We ran r2SCAN on the (110) surface of AuMgPtSc (space group F4̄3m, no. 216) (thickness t = 11.5 Å) and found that its surface energy is 1.20 J/m².

When the (110) surface of GaNi₂Sc (space group Fm3̄m, no. 225) (thickness t = 8.4 Å) is calculated with r2SCAN, the surface energy is 1.47 J/m².

We ran rMS-RPBEl on the (010) surface of Hf₂N₄NbV (space group Cm, no. 8) (thickness t = 7.8 Å) (remark: doubtful: it includes the strain energy of another functional's geometry) and found that its surface energy is 2.49 J/m².

When the (110) surface of GeIn₂STe₂ (space group I4mm, no. 107) (thickness t = 11.8 Å) is calculated with SG4 (remark: doubtful: it includes the strain energy of another functional's geometry), the surface energy is 0.21 J/m².

When the (110) surface of CoCuPt₂ (space group P4/mmm, no. 123) (thickness t = 5.7 Å) is calculated with PBEsol, the surface energy is 2.43 J/m².

When the (101̄0) surface of AuGdSn (space group P6₃mc, no. 186) (thickness t = 4.0 Å) is calculated with HISS (remark: doubtful: it includes the strain energy of another functional's geometry), the surface energy is 1.29 J/m².

When the (010) surface of MgCdO2 (space group Pmmn) (4.5 Å film) is calculated with r²SCAN+D3(BJ), the surface energy is 1.03 J/m².

When the (100) surface of CaMgSi2P4 (space group I-4) (12.6 Å film) is calculated with optB88-vdW (remark: doubtful: it includes the strain energy of another functional's geometry), the surface energy is 0.94 J/m².

We ran HISS on the (001) surface of In₂O₅V (space group Cmcm, no. 63) (thickness t = 15.4 Å) (remark: doubtful: it includes the strain energy of another functional's geometry) and found that its surface energy is 0.68 J/m².

When the (100) surface of PSb₂Y₃ (space group I4/mmm, no. 139) (thickness t = 8.4 Å) is calculated with PBEsol, the surface energy is 1.17 J/m².

We ran r2SCAN on the (001) surface of rock-salt GaP (space group Fm-3m) (10.2 Å film) and found that its surface energy is 0.41 J/m². Measurements on GaP (zinc-blende, F-43m) find a surface energy of 1.9 J/m² ((110) face).

We ran HSE06 on the (110) surface of AuInSb (space group F-43m) (11.8 Å film) (remark: doubtful: it includes the strain energy of another functional's geometry) and found that its surface energy is 0.38 J/m².

When the (100) surface of Sr6MgAg (space group I4/mmm) (5.7 Å film) is calculated with HSE06 (remark: doubtful: it includes the strain energy of another functional's geometry), the surface energy is 0.36 J/m².

When the (101̄0) surface of P₂RuSc₆ (space group P6̄2m, no. 189) (thickness t = 6.2 Å) is calculated with PBEsol, the surface energy is 1.17 J/m².

When the (100) surface of CoRh₂Sn (space group I4/mmm, no. 139) (thickness t = 6.0 Å) is calculated with PBEsol, the surface energy is 2.01 J/m².

When the (110) surface of orthorhombic BaS₃V (thickness t = 23.0 Å) is calculated with PBEsol, the surface energy is 0.34 J/m².